Calculated properties

| crystal | symmetry | case | method | remark | result |
|---|---|---|---|---|---|
| Sn3SiGe4 | Cm | (001)-plane biaxial strain: -1% | PBE0 | doubtful: the k-mesh, or the interpolation on it, may be too coarse | calculated smallest direct gap 0.506 eV |
| ZrTaTe4 | P-3m1 | +1.5% uniaxial deformation along [11-20], cell otherwise fixed | DFT (PBE) | - | density of states within about 0.2 eV of the Fermi level 0.557 states/eV per atom |
| WMo3S7Te | P3m1 | - | PBE+D3(BJ) | - | volume 18.1 Å³/atom |
| Pd3Bi2O2 | R-3m | - | DFT (PBEsol) | - | volume 18.7 Å³/atom |
| SrCdZnAs2 | P3m1 | - | DFT (PBEsol) | - | volume 23.5 Å³/atom |
| Sc2AlP3 | P-6m2 | - | PET-OMat-S (machine-learned potential) | - | formation energy -0.97 eV/atom |
| BaMg2Bi2 | P-3m1 | - | DFT (PBEsol) | - | calculated band gap 0.67 eV |
| Mg2CdHg2Te5 | I-4m2 | (110)-plane biaxial strain: +3% | DFT (LDA) | - | volume 33.6 Å³/atom |
| CdMn2Te3 | P3m1 | - | MACE-MPA-0 (machine-learned potential) | - | volume 26.1 Å³/atom |
| alpha-Si3N4 | - | (0001)-plane biaxial strain: -2.4% | DFT (PBE) | doubtful | energy relative to the unstrained cell 18.62 meV/atom |
| Ti3W4 | Fmmm | uniaxially strained by -1.6% along [001] | PET-MAD-S 1.6 (machine-learned potential) | - | volume 16.2 Å³/atom |
| ZrMoS4 | P-6m2 | (0001)-plane biaxial strain: -2.4% | r²SCAN+rVV10 | without LO-TO splitting | highest zone-center phonon 448 cm-1 |
| SnSi5 | C2/m | +3% biaxial strain in the (100) plane, other dimensions held | GFN1-xTB (tight binding) | - | energy relative to the unstrained cell 21.94 meV/atom; mean in-plane stress, positive in tension 4.578 GPa |
| cubic RbTaO3 | - | - | hybrid DFT (HSE06) | - | calculated band gap 3.31 eV |
| WGePt | I4mm | - | r²SCAN+rVV10 | - | density of states within about 0.2 eV of the Fermi level 0.531 states/eV per atom; mean Fermi velocity 4.344 10⁵ m/s |
| WMoS2Se2 | P3m1 | - | GFN1-xTB (tight binding) | - | volume 18.1 Å³/atom |